Q: What does r2SCAN give for glassy Ta$_2$O$_5$–Al$_2$O$_3$ (93 mol% Ta$_2$O$_5$, 7 mol% Al$_2$O$_3$) (remark: a learned potential made the glass)?
A: The DC dielectric constant is 18.526.